* amorphous SiO2, reaction Si-O + NH3 → Si-NH2 + H-O of one molecule with one Si-O bond, at one 1.63 Å bond picked as typical, with the attacked Si bonded to 4 O, and the leaving O to 2 Si at an angle of 126° to the bond: PBE0-D3(BJ) on r²SCAN+rVV10 geometries (remark: barely checked against measurements; a learned potential made the glass; probably about 0.2 eV too low, to judge by coupled cluster on molecules) barrier height ΔE‡ relative to the infinitely separated molecule and glass 1.73 eV
* clean Ru(0001), reaction Ru(tmm)(CO)3 → Ru(tmm)(CO)2* + CO* (Ru(tmm)(CO)3 = tricarbonyl(trimethylenemethane)ruthenium) at a full inhibitor layer of isopropanol (bound by iPrOH → C3H7O* + ½ H2; 3.8 per nm²), slab cell with a surface area of 1.57 nm²: rev-vdW-DF2//r²SCAN+rVV10 (remark: not checked against measurements; from a constrained structure, not a true saddle; the inhibitors move aside, over an unknown barrier; the top may be a constrained point on the way into the layer) transition-state energy relative to the separated reactants 1.08 eV, ETS(inhibited) − ETS(uninhibited), each at its best site 4.42 eV
* amorphous Si3N4 with 4.3 NH2 and 4.3 NH per nm², reaction N-H* + Hf(NMe2)4 → N-Hf(NMe2)3* + HNMe2 (Hf(NMe2)4 = tetrakis(dimethylamido)hafnium) at a full inhibitor layer of butanoic acid (bound by nPrCOOH + NH2* → C4H7O2* + NH3; 4.3 per nm²), less one molecule per cell,, 1.16 nm² cell: optB88-vdW//r²SCAN+rVV10 (remark: not checked against measurements; an unconfirmed saddle; its edge-sharing tetrahedra may be unusually reactive; one patch of a glass that a learned potential made; the slab has a lower form) transition-state energy relative to the separated reactants 1.09 eV, activation barrier from the adsorbed state 2.07 eV, ETS(inhibited) − ETS(uninhibited), each at its best site 2.03 eV
* bare W(110), reaction [CH2O]* + Mo(PhEt)2 → [CH2O]Mo(PhEt)* + PhEt (Mo(PhEt)2 = bis(ethylbenzene)molybdenum) at a full inhibitor layer of trimethoxy(propyl)silane (bound by Si(nPr)(OMe)3 → SiC5H13O2* + CH2O* + ½ H2; 2.0 per nm²), 1.48 nm² cell: optB88-vdW//r²SCAN+rVV10 (remark: not checked against measurements; from a constrained structure, not a true saddle; the true top may be higher) transition-state energy relative to the separated reactants 1.28 eV, activation barrier from the adsorbed state 2.36 eV
* amorphous Al2O3 with 7.2 OH per nm², reaction [C6H5N]H* + AlMe3 → [C6H5N]AlMe2* + CH4 (AlMe3 = trimethylaluminium) at a full inhibitor layer of aniline (bound by aniline + OH* → C6H6N* + H2O; 4.5 per nm²), less one molecule per cell,, 1.11 nm² cell: r²SCAN+rVV10 (remark: not checked against measurements; one patch of a glass that a learned potential made; the slab has a lower form) transition-state energy relative to the separated reactants -0.03 eV, activation barrier from the adsorbed state 0.98 eV, ΔE, separated reactants → adsorbed products -1.24 eV, overall reaction energy, separated reactants to separated products -1.25 eV
* hydroxylated monoclinic HfO2(-111), with 2.3 terminal OH and 2.3 bridging OH per nm², reaction O-H* + HfCl4 → O-HfCl3* + HCl (first ligand exchange), 1.31 nm² cell: RPBE//r²SCAN+rVV10 (remark: r2SCAN+rVV10 missed its lab check on barriers; a lower path may exist) transition-state energy relative to the separated reactants 0.29 eV, Eb,rev from an intermediate state 0.97 eV